LDA gives Al2 B1 Ga4 P7 (R3m, no. 160) (remark: doubtful: it includes the strain energy of another functional's geometry) a formation enthalpy of -0.35 eV/atom.

r2SCAN predicts that Al3 Mn2 Os1 (P4/mmm, no. 123) (remark: doubtful; without LO-TO splitting) has a top zone-centre optical mode of 410 1/cm.

PBEsol predicts that Mo1 Pt2 Zr3 (P4/mmm, no. 123) has a basal-plane resistivity scaling figure of merit (ρ0λ) of 9.819 10⁻¹⁶ Ω m², a ρλ product along [001] of 13.95 10⁻¹⁶ Ω m², a Poisson's ratio (Hill) of 0.391, a longitudinal wave speed cL in a polycrystal of 4.471 km/s, an isotropic aggregate VS of 1.889 km/s and a ΘD (elastic) of 242.6 K.

BEEF-vdW predicts that Y2HfAs3 (P-3m1) has a DOS within ~0.2 eV of EF of 0.289 states/eV per atom, a ħω_p (directional average) of 3.759 eV, a Drude ħω_p (ab-plane component) of 4.127 eV, a bare c-axis plasma frequency ωp,c of 2.883 eV, a product of resistivity and electron mean free path, averaged over directions of 24.17 10⁻¹⁶ Ω m² and a basal-plane resistivity scaling figure of merit (ρ0λ) of 20.03 10⁻¹⁶ Ω m².